First-principles data

At the HSE03 level, α-germanium monotelluride (#160) (biaxially strained by +1% in the (0001) plane) shows a calculated band gap of 0.63 eV. Experiment gives unstrained GeTe (R3m) an optical gap of 0.8 eV (crystalline, approximate absorption edge, probably Burstein-shifted above the true gap).
According to DFT (PBE), ordered Mg0.4Zn0.6Te (#44) has a calculated band gap of 1.32 eV.